According to r2SCAN meta-GGA, Ge2Na6S7 (space group C2/c, #15) has a computed minimum vertical gap between the valence and conduction bands of 3.06 eV.

At the r2SCAN+rVV10 level, C13H17Cl2NO (space group P2_1, #4) shows a formation energy from the elements of -0.20 eV/atom.